First-principles data

We ran PBE0 on InGaAlBN4 (I-4, tetragonal) and found that its calculated band gap is 3.86 eV.
When Ge0.2Si0.8 (alloy, amorphous) is measured, the optical gap is 1.62 eV (film, hydrogenated (a-Si1-xGex:H), glow discharge). We ran evGW@r2SCAN on ordered Ge0.2Si0.8 (I-4m2, tetragonal) (at 0.5 GPa) and found that its calculated band gap is 1.12 eV.
When ordered HfCl2I0.5Br1.5 (P1, triclinic) is calculated with HSEsol, the calculated band gap is 3.87 eV.
When CuAu-ordered GaAlN2 (P-4m2) is calculated with LDA, the calculated band gap is 2.86 eV.
When MgP4 (P21/c, monoclinic) (at 5 GPa) is calculated with vdW-DF3-opt2, the calculated band gap is 0.33 eV.
We ran HSEsol on ordered In0.5Ga0.5Te (P4/mmm, tetragonal) (at 3 GPa) and found that its calculated band gap is 0.00 eV.
We ran HSE06 on ZnSc4C2S (P-6m2, hexagonal) and found that its calculated band gap is 0.00 eV.
We ran DD-r2SCANH on CaC2-III (C2/m) and found that its calculated band gap is 4.65 eV.